Calculated properties

r2SCAN+rVV10 gives the ligand transfer F* + HBr → Br* + HF, which hands Br to a top In atom (originally bonded to 3 O and 3 F) on bixbyite-structure In₂O₃(111) fluorinated to 3.4 F per nm² (1.78 nm² cell) a Bader charge of the reacting F atom in the activated complex of -0.77 e, a Bader charge of the reacting H atom in the activated complex of 0.39 e and a Bader charge of the reacting Br atom in the activated complex of -0.33 e.